DFT-r2SCAN gives an In atom (bonded to 6 O; to 5 O without the defect; 2.71 Å from the defect) at an O vacancy holding two H (charge +2; as one H on metal and a hydroxyl; the missing O was bonded to 3 In and 1 Zn; nearest metals In at 2.0 Å, In at 2.5 Å, In at 2.6 Å, Zn at 2.6 Å and In at 3.6 Å) in amorphous InGaZnO_x (In/Ga/Zn molar ratio 5/1/3) (remark: not checked against measurements; a learned potential made the glass; without the cell's charged background, about 0.2 eV higher per unit of positive charge; with the core hole its sign may differ) an initial-state chemical shift of the In 1s binding energy from its mean in the defect-free film of -0.04 eV and an initial-state indium 1s core-electron binding energy minus that of the same atom without the defect of 0.34 eV.
LDA on PBEsol geometries gives amorphous Ta60Si15N25 (a-Ta60Si15N25) (liquid-quenched) (remark: a learned potential made the glass) a density of states at the Fermi level of 0.46 states/(eV atom).
HSE06-D3(BJ)//r²SCAN+rVV10 gives the reaction Zr* + 4 F* + 3 CH3OH(g) → Zr vacancy + ZrF(OCH3)3(g) + 3 HF(g) at a top Zr atom (originally bonded to already come out onto the surface, 6.4 Å from its site, and has 6 F) on ZrO2(-111) (monoclinic, fluorinated surface, 18.0 F/nm²) (reconstructed surface, 1.33 nm² cell) (remark: r2SCAN+rVV10 missed its lab check on which materials etch; the surface has many rebuilt forms, and lower ones may exist; the surface is metastable, as it has a lower form) an overall reaction energy per atom removed of 3.66 eV.
RPBE//rev-vdW-DF2 predicts that the reaction Al(Me-amd)* → Al* + Me-amd* on Al/Rh-terminated RhAl(110) (Me-amd: N,N'-dimethylacetamidinate) (remark: this method puts whole depositions too far uphill) has a reaction energy for separately adsorbed reactants and products of 1.66 eV.
DFT-r2SCAN gives an O atom (of a hydroxyl; neighbours In at 2.20 Å (which has 4 O), In at 2.25 Å (5 O), In at 2.34 Å (6 O); H at 0.972 Å; 0.97 Å from the defect) at interstitial H (charge +1; as a hydroxyl; nearest metals In at 2.5 Å, In at 2.6 Å, In at 2.7 Å, Zn at 2.9 Å and Ga at 3.2 Å) in amorphous InGaZnO4 of low density (4.75 g/cm³) (remark: not checked against measurements; a learned potential made the glass; without the cell's charged background, about 0.2 eV higher per unit of positive charge; with the core hole its sign may differ) an initial-state chemical shift of the O 1s binding energy from its mean in the defect-free film of 1.51 eV and an initial-state oxygen 1s core-electron binding energy minus that of the same atom without the defect of 1.81 eV.
optB88-vdW//r²SCAN+rVV10 gives the reaction MoF6 → MoF5* + F* at a full inhibitor layer of bis(dimethylamino)dimethylsilane (bound by SiMe2(NMe2)2 + H* → SiC4H12N* + C2H7N; 1.8 per nm²) on amorphous Al2O3 surface with an OH density of 7.2 nm⁻² (in-plane cell area 1.11 nm²) (remark: not checked against measurements; from a constrained structure, not a true saddle; one patch of a glass that a learned potential made; other bonds change too; the slab has a lower form; the top may be a constrained point on the way into the layer) a transition-state energy referenced to the reactants at infinite separation of -0.42 eV and an ETS(inhibited) − ETS(uninhibited), each at its best site of 1.21 eV.
rev-vdW-DF2 gives CHCHCO* dissociation to CCHCO* + H* at the (0001) surface of cobalt (remark: this method missed its lab check) an activation barrier relative to the adsorbed reactant of 0.53 eV.
r²SCAN+rVV10 predicts that one Ca atom on substrate-free graphene with a hexagonal six-atom vacancy whose 6 undercoordinated edge atoms are exchanged for O (remark: not checked against measurements; the atom falls into the opening, which then holds it; leaving the opening costs more) has a penetration barrier through the sheet from the landing site of 0.00 eV.
harmonic transition-state theory on r²SCAN+rVV10//rev-vdW-DF2 gives the CH2CHC(O)CHCHC* + O* → CH2CHC(O)CHCC* + OH* step on the (211) surface of Rh (remark: the same calculation in rev-vdW-DF2 missed its lab check on barriers; the slab's lower magnetic state isn't used) a log10 of the forward rate constant in site⁻¹ s⁻¹ at 200 °C and unit coverages of 1.3, a log10 of the forward rate constant in site⁻¹ s⁻¹ at 300 °C and unit coverages of 3.4, a log10 of the forward rate constant in site⁻¹ s⁻¹ at 400 °C and unit coverages of 4.9 and a lg(k_rev/s⁻¹) at 300 °C, site-normalised, unit coverages of 0.9.
LC-ωPBE-D3(BJ)/SMD//B3LYP-D4 gives Si–N bond scission by aqueous HF/CH3COOH in the SiN_x model cluster Si(OH)3-NHSiH3 (extra explicit H2O: 3, etchant: 1 mol/L, preassociated, mechanism: associative) (remark: this method missed its lab check) a G(reactant complex) − G(separated reactants) at 25 °C of 25.3 kJ/mol, a Gibbs free energy change at 25 °C from the separated reactants to transition state 1 (Si-F bond-forming step) of 36.3 kJ/mol, a G(adduct intermediate) − G(separated reactants) at 25 °C of -10.1 kJ/mol, a ΔG(isolated reactants → transition state 2) for cleavage of the Si–N bond at 25 °C of 5.0 kJ/mol and a ΔG(separated reactants → product complex) at 25 °C of -36.6 kJ/mol.
ωB97M-V/SMD//B3LYP-D4 with no outer waters gives the aqueous [Ca(H3SiO4)(H2O)6]⁺ ion (pentagonal bipyramidal, singlet, ligand bound by 1 O, protonated at O ×3; ligand, in any protonation state: silicate) a Wiberg bond order of the Ca–O bond to the ligand of 0.06, a WBI_min(Ca–OH2) of 0.04 and a largest Wiberg index between calcium and any aqua ligand of 0.07.
r²SCAN+rVV10 gives C-doped tetragonal HfO2 (P42/nmc) with 3.12% of the cation sites substituted (σ = 0, single SQS configuration, Hf31CO64) (remark: the tetragonal cell is distorted, and is tetragonal only on average) a ρ of 10.256 g/cc and an effective polar phonon wavenumber of 256 cm^-1.
r²SCAN+rVV10 gives Sc-doped monoclinic Hf0.5Zr0.5O2 (P21/c) with Sc on 6.25% of cation sites and charge-compensating vacancies on 1.56% of O sites (epitaxially strained to the (001) plane of the polar phase at -2% biaxial strain, in its own lowest-energy orientation, single Hf15Zr15Sc2O63 SQS) a Sc effective coordination number of 6.1, an average bond length of Sc of 2.109 Å, a Hf effective coordination number of 6.6, an average bond length of Hf of 2.106 Å, a Zr effective coordination number of 6.6 and an average bond length of Zr of 2.118 Å.
HISS gives an interstitial N2 molecule in amorphous Ga-Zn oxide (Ga:Zn = 1:1) (at a site beside a void where it rests at charge 0 as an N2 molecule, with N bonded to no metal, and N bonded to no metal, Fermi level at the conduction band minimum, against N2 gas) (remark: a learned potential made the glass; not checked against measurements; without dispersion; one site in one model) an energy required to form the defect in charge state 0 of 0.90 eV.
r²SCAN with spin–orbit coupling + Boltzmann transport with a constant mean free path predicts that BaPtGe3 (space group I4mm) (r²SCAN geometry) (remark: the same calculation in r2SCAN missed its lab check; a component's sign depends on the scattering that is assumed) has a low-field ordinary Hall constant at 295 K for a field applied along the a direction (positive if hole-like) of 0.250 ×10⁻¹⁰ m³/C, a normal Hall coefficient at 295 K in a weak magnetic field parallel to c (negative for n-type conduction) of 3.66 ×10⁻¹⁰ m³/C and a direction-averaged ordinary low-field Hall coefficient RH at 295 K (negative for electrons) of 1.39 ×10⁻¹⁰ m³/C.
DFT-r2SCAN predicts that calcium on a lattice site in Ir (iridium) (space group Fm-3m) has a point-defect relaxation volume from a 216-site supercell calculation of 6.1 Å³, a nearest defect atom–Ir distance of 2.77 Å and a QTAIM charge of the Ca defect atom of 1.21 e.